Computed values

Compound  Symmetry  System  Functional  Remark  Result
the Σ11 (332)[1-10] symmetric tilt grain boundary in diamond-cubic C  -  -  hybrid DFT (HSE06)  from thin grains and few k-points, so it can be tenths of an eV off  calculated band-gap energy 5.40 eV; energy of the highest occupied state relative to the bulk valence-band top -0.23 eV; lowest empty level relative to the bottom of the bulk conduction band -0.19 eV
elemental silicon (Si)  Fd-3m, #227  (110) cleavage through a layer of substitutional Ge on Si sites, 1.19 Ge atoms/nm² (1 per 4 primitive surface cells), charge-neutral supercell, cleaved between atomic layers 1.92 Å apart  DFT (r2SCAN)  on a k-mesh that may miss the band edges  calculated band gap at a rigid opening of 2.2 Å 0.00 eV